DFT results

compound; case; method; remark; energy barrier for the surface reaction from the adsorbed initial state [eV]
Pt(CH3C(O)CHC(CH2)O)* → Pt* + CH3C(O)CHC(CH2)O* on Pt(111); -; RPBE//rev-vdW-DF2; -; 0.95
step Al(acac)Cl_ads → Al(acac)_ads + Cl_ads on the Al/Ni-terminated NiAl(110) slab; acac: acetylacetonate; r2SCAN+rVV10//rev-vdW-DF2; the same calculation in rev-vdW-DF2 missed its lab check; 0.56
SiCl2CH3* → SiClCH3* + Cl* on C49 TiSi2(021) (Si-terminated, a < c < b setting); -; RPBE//rev-vdW-DF2; the saddle is mainly another motion than the bond's breaking; 0.55
the reaction Ta(N(CH3)2)5(NH)* → Ta(N(CH3)2)4(NH)* + N(CH3)2* on N-terminated ε-TaN(10-11); -; rev-vdW-DF2; this method missed its lab check; 0.64